Crystal & Case & Theory & Remark & ¹⁷O quadrupole coupling C_Q (eQV_zz/h) [MHz] & Quadrupolar asymmetry \\
\hline
amorphous InGaZnO4 of low density (4.75 g/cm³) & O atom (bonded to 1 In, 1 Ga and 1 Zn; to 2 In, 1 Ga and 1 Zn without the defect; 2.85 Å from the defect) at an O vacancy (charge +2; the missing O was bonded to 1 In, 1 Ga and 2 Zn; nearest metals Zn at 2.0 Å, Ga at 2.1 Å, Zn at 2.1 Å, In at 2.9 Å and Zn at 3.1 Å) & DFT (r2SCAN) & such values missed their lab check; a learned potential made the glass & 4.82 & 0.67 \\